Simulation summary

Zr4Hf2CsAs3Te6 [C2/m] was studied in PBEsol, where its net magnetic moment equals 0.0 μB per atom.
a Sc3AsSe3(1 0 0) slab [I4132] was studied in r2SCAN+rVV10, where its ionization potential equals 5.1 eV.
Within r2SCAN, intrinsic part, bands filled at 300 K, HgPt5Ba2 [P2/m] is found to have a spin Hall conductivity in r2SCAN of 496 ħ/e S/cm and a spin Hall conductivity in r2SCAN with the spin along its own flow of 769 ħ/e S/cm.
SiP [I4/m] was studied in r²SCAN, where its density equals 2.31 g/cm³, its energy above competing phases equals 28 meV/atom and its cohesive energy equals 4.19 eV/atom. In experiments on SiP (Cmc21), the density is 2.4 g/cm³ (powder).
Be4BC [P4/mmm] (spin-orbit: if heavy) was studied in anisotropic Eliashberg theory in r2SCAN, where its superconducting temperature by anisotropic Eliashberg theory in r2SCAN, with any correction for spin-orbit coupling equals 1.6 K.
Fe4B6O13 [I-42m] was studied in r2SCAN+U, with HSE06's ε∞, where its highest vibration at Γ, with the longitudinal shift equals 1165 cm⁻¹ and its width of negative permittivity between 770 and 1250 cm⁻¹ equals 196 cm⁻¹.
Within r2SCAN+rVV10, InBa2LiTe3 [P-3m1] is found to have a net magnetic moment of 0.0 μB per atom.
PbPa2C [P-3m1] was studied in r²SCAN, where its net magnetic moment equals 0.0 μB per atom.
an AlZnAuLi3As3(3 1 0) slab [C2221] (same facet, different termination) was studied in r²SCAN, where its surface energy equals 0.6 J/m².
VPtO4 [Pc] was studied in r2SCAN+U, where its volume equals 10 Å³ per atom.
Within r2SCAN, quasi-harmonic to first order, Zn3BeSi2O8 [R3] is found to have a mean linear thermal expansion at 300 K by r2SCAN of 1.9 10⁻⁶/K, a mean linear thermal expansion from 300 to 1000 K by r2SCAN of 3.6 10⁻⁶/K, a mean Grüneisen parameter at 300 K by r2SCAN of 0.34, a thermal pressure coefficient at 300 K by r2SCAN of 0.83 MPa/K, a thermal expansion along a at 300 K by r2SCAN of 1.1 10⁻⁶/K and a thermal expansion along b at 300 K by r2SCAN of 1.1 10⁻⁶/K.
Within r²SCAN, wurtz-stannite HgCu2SiSe4 is found to have a density of 6.19 g/cm³, an energy above competing phases of -3 meV/atom and a cohesive energy of 3.23 eV/atom. In the lab, it shows a density of 6.248 g/cm³ (wurtz-stannite, 300 K, X-ray).
Cd2MgAs2 [P-3m1] was studied in r2SCAN+rVV10, where its net magnetic moment equals 0.0 μB per atom.
antimony pentasulfide [P21] was studied in at 0 K, r2SCAN+rVV10, where its largest clamped Pockels coefficient r equals 31.81 pm/V, its largest clamped n³r equals 610.6 pm/V and its clamped n³r over the permittivity along the field in the best direction equals 30.90 pm/V.
strontium gallate [Pnma] (element: Sr) was studied in harmonic phonons in HSE06 (as a correction to r2SCAN's), where its lowest optical phonon at Γ (negative if imaginary) by HSE06 equals 85 cm⁻¹, its highest phonon at Γ without the LO shift by HSE06 equals 641 cm⁻¹, its lowest phonon among the waves that double the cell (negative if imaginary) by HSE06 equals 55 cm⁻¹, its most imaginary phonon (negative, or 0 if there is none) by HSE06 equals 0 cm⁻¹, its top of the phonon spectrum by HSE06 equals 644 cm⁻¹ and its mean phonon frequency by HSE06 equals 339 cm⁻¹.
Ga2InAgAs2S2 [Pmm2] was studied in HSE06, where its calculated band gap equals 0.9 eV.
BeB2O4 [Pna21] was studied in r²SCAN, where its lattice thermal conductivity in its best direction at 300 K by the Boltzmann equation in r2SCAN equals 135.88 W/(m K).
VIrO4 [I41md] was studied in r2SCAN+U, where its bulk modulus equals 258 GPa.
Al4Ag6BaGe2O12 [C2/m] was studied in r²SCAN, where its shear modulus equals 59 GPa and its Young's modulus equals 154 GPa.
Within r²SCAN, TaHfPS [Imm2] is found to have a bulk modulus of 184 GPa.
a NbSbF10(0 1 0) slab [P-1] was studied in r2SCAN+rVV10, where its ionization potential equals 10.8 eV.
Within r²SCAN, Pt4SeS3 [P2] is found to have a net magnetic moment of 0.0 μB per atom.
Co6MnAs4 [P-6m2] was studied in r²SCAN, where its volume equals 13 Å³ per atom.
Cu3Rh4O8 [R-3m] (u: 1.0, j: 0.1, double counting: following, bands: r2scan, kelvin: 600) was studied in r2SCAN+DMFT at 600 K with U = 1 eV and J = 0.1 eV, paramagnetic, with an assumed rate for phonons (remark: with mostly assumed scattering), where its paramagnet's resistivity at 600 K by DMFT equals 752 μΩ cm and its paramagnet's Seebeck coefficient at 600 K by DMFT equals 87 μV/K.
a Sn2In4ZnCdAs8(1 1 -2) slab [C2] was studied in r2SCAN+rVV10, where its surface energy equals 0.7 J/m².
TaW2 [P42/mmc] was studied in r²SCAN, where its formation energy equals 0.1 eV per atom.
Within r2SCAN+rVV10, the (010) surface of GeIrSe [Pca21] is found to have a surface energy of 0.6 J/m².
RuMoB4 [Pmma] was studied in r²SCAN, where its reflectance at 58.4 nm by TDDFT equals 41.6 %, its reflectance at 30.4 nm by TDDFT equals 1.07 %, its depth of absorption at 58.4 nm by TDDFT equals 5.9 nm and its depth of absorption at 30.4 nm by TDDFT equals 16.8 nm.
a ThCr2Si2-type Co2TlS2(0 0 1) slab [I4/mmm] was studied in r²SCAN, where its work function equals 3.3 eV.
Within r²SCAN, a Ru3W(20-21) slab [P63/mmc] is found to have a surface energy of 3.0 J/m².
tin selenide [Ama2] was studied in HSE06, where its net magnetic moment equals 0.0 μB per atom.
SnBe2GeP4 [P-4m2] was studied in r²SCAN, where its formation energy equals -0.3 eV per atom.